crystal & functional & net magnetic moment μ [μB per atom] \\
\hline
defect chalcopyrite manganese gallium selenide & r2SCAN & 0.00 \\